formula  space group  system  method  remark  result
CoPSe  Pbca  electrons  HSE06 + spin-orbit coupling  -  absolute Seebeck coefficient S(T = 600 K) at doping level N = 1e+18 cm⁻³ -645 uV/K; absolute Seebeck coefficient S(T = 600 K) at doping level N = 1e+19 cm⁻³ -448 uV/K; absolute Seebeck coefficient S(T = 600 K) at doping level N = 1e+20 cm⁻³ -261 uV/K; absolute Seebeck coefficient S(T = 600 K) at doping level N = 1e+21 cm⁻³ -151 uV/K
YbZnSn  P6_3mc  holes  r2SCAN + spin-orbit coupling  The undoped crystal's own electrons and holes change the coefficient by 10 μV/K or more up to 10²¹ per cm³ at 300 K, up to 10²¹ at 600 K and up to 10²¹ at 900 K, and the second set's often at heavier doping and lower temperature too. Those values, of which some even have their sign reversed, hang on the overlap, and on giving electrons and holes the same relaxation time. r2SCAN can close a real gap  absolute Seebeck coefficient S(T = 600 K) at doping level N = 1e+18 cm⁻³ -68 uV/K; absolute Seebeck coefficient S(T = 600 K) at doping level N = 1e+19 cm⁻³ -68 uV/K; absolute Seebeck coefficient S(T = 600 K) at doping level N = 1e+20 cm⁻³ -68 uV/K; absolute Seebeck coefficient S(T = 600 K) at doping level N = 1e+21 cm⁻³ -74 uV/K
YScN2  R-3m  electrons  r2SCAN + spin-orbit coupling  The undoped crystal's own electrons and holes change the coefficient by 10 μV/K or more up to 10¹⁸ per cm³ at 600 K and up to 10¹⁹ at 900 K, and the second set's often at heavier doping and lower temperature too. Those values hang on the gap, and on giving electrons and holes the same relaxation time. r2SCAN usually makes a gap too narrow. HSE06 gives these bands a gap of 0.94 eV  absolute Seebeck coefficient S(T = 600 K) at doping level N = 1e+18 cm⁻³ -325 uV/K; absolute Seebeck coefficient S(T = 600 K) at doping level N = 1e+19 cm⁻³ -334 uV/K; absolute Seebeck coefficient S(T = 600 K) at doping level N = 1e+20 cm⁻³ -158 uV/K; absolute Seebeck coefficient S(T = 600 K) at doping level N = 1e+21 cm⁻³ -46 uV/K
Mg3MoO6  R-3  holes  r2SCAN + spin-orbit coupling  The holes are so heavy that they may hop rather than move in bands, which the calculation assumes  absolute Seebeck coefficient S(T = 600 K) at doping level N = 1e+18 cm⁻³ 814 uV/K; absolute Seebeck coefficient S(T = 600 K) at doping level N = 1e+19 cm⁻³ 616 uV/K; absolute Seebeck coefficient S(T = 600 K) at doping level N = 1e+20 cm⁻³ 417 uV/K; absolute Seebeck coefficient S(T = 600 K) at doping level N = 1e+21 cm⁻³ 216 uV/K
GaF3  Cmcm  holes  HSE06 + spin-orbit coupling  The holes are so heavy that they may hop rather than move in bands, which the calculation assumes  absolute Seebeck coefficient S(T = 600 K) at doping level N = 1e+18 cm⁻³ 845 uV/K; absolute Seebeck coefficient S(T = 600 K) at doping level N = 1e+19 cm⁻³ 647 uV/K; absolute Seebeck coefficient S(T = 600 K) at doping level N = 1e+20 cm⁻³ 449 uV/K; absolute Seebeck coefficient S(T = 600 K) at doping level N = 1e+21 cm⁻³ 254 uV/K
CdAl4Sb4S  R3m  electrons  r2SCAN + spin-orbit coupling  The undoped crystal's own electrons and holes change the coefficient by 10 μV/K or more up to 10¹⁸ per cm³ at 900 K, and the second set's often at heavier doping and lower temperature too. Those values hang on the gap, and on giving electrons and holes the same relaxation time. r2SCAN usually makes a gap too narrow. HSE06 gives these bands a gap of 1.14 eV  absolute Seebeck coefficient S(T = 600 K) at doping level N = 1e+18 cm⁻³ -381 uV/K; absolute Seebeck coefficient S(T = 600 K) at doping level N = 1e+19 cm⁻³ -195 uV/K; absolute Seebeck coefficient S(T = 600 K) at doping level N = 1e+20 cm⁻³ -70 uV/K
HfGe2F8  C2/m  holes  r2SCAN + spin-orbit coupling  -  absolute Seebeck coefficient S(T = 600 K) at doping level N = 1e+18 cm⁻³ 788 uV/K; absolute Seebeck coefficient S(T = 600 K) at doping level N = 1e+19 cm⁻³ 590 uV/K; absolute Seebeck coefficient S(T = 600 K) at doping level N = 1e+20 cm⁻³ 392 uV/K; absolute Seebeck coefficient S(T = 600 K) at doping level N = 1e+21 cm⁻³ 194 uV/K
ZnSiO3 ilmenite  -  holes  HSE06 + spin-orbit coupling  -  absolute Seebeck coefficient S(T = 600 K) at doping level N = 1e+18 cm⁻³ 852 uV/K; absolute Seebeck coefficient S(T = 600 K) at doping level N = 1e+19 cm⁻³ 654 uV/K; absolute Seebeck coefficient S(T = 600 K) at doping level N = 1e+20 cm⁻³ 456 uV/K; absolute Seebeck coefficient S(T = 600 K) at doping level N = 1e+21 cm⁻³ 263 uV/K
BaBAsO5  P3121  electrons  r2SCAN + spin-orbit coupling  -  absolute Seebeck coefficient S(T = 600 K) at doping level N = 1e+18 cm⁻³ -505 uV/K; absolute Seebeck coefficient S(T = 600 K) at doping level N = 1e+19 cm⁻³ -309 uV/K; absolute Seebeck coefficient S(T = 600 K) at doping level N = 1e+20 cm⁻³ -133 uV/K
Sr4ZrN4  P-1  holes  HSE06 + spin-orbit coupling  -  absolute Seebeck coefficient S(T = 600 K) at doping level N = 1e+18 cm⁻³ 705 uV/K; absolute Seebeck coefficient S(T = 600 K) at doping level N = 1e+19 cm⁻³ 507 uV/K; absolute Seebeck coefficient S(T = 600 K) at doping level N = 1e+20 cm⁻³ 311 uV/K; absolute Seebeck coefficient S(T = 600 K) at doping level N = 1e+21 cm⁻³ 130 uV/K
Bi4Si3O12  I-43d  electrons  HSE06 + spin-orbit coupling  -  absolute Seebeck coefficient S(T = 600 K) at doping level N = 1e+18 cm⁻³ -756 uV/K; absolute Seebeck coefficient S(T = 600 K) at doping level N = 1e+19 cm⁻³ -558 uV/K; absolute Seebeck coefficient S(T = 600 K) at doping level N = 1e+20 cm⁻³ -360 uV/K; absolute Seebeck coefficient S(T = 600 K) at doping level N = 1e+21 cm⁻³ -160 uV/K
ordered Mg0.25Cd0.75Se  P-43m  holes  HSE06 + spin-orbit coupling  -  absolute Seebeck coefficient S(T = 600 K) at doping level N = 1e+18 cm⁻³ 631 uV/K; absolute Seebeck coefficient S(T = 600 K) at doping level N = 1e+19 cm⁻³ 434 uV/K; absolute Seebeck coefficient S(T = 600 K) at doping level N = 1e+20 cm⁻³ 244 uV/K; absolute Seebeck coefficient S(T = 600 K) at doping level N = 1e+21 cm⁻³ 101 uV/K